SrCaMgPAs (Cmc21, #36) by PBEsol -> V/N 25 Å3/atom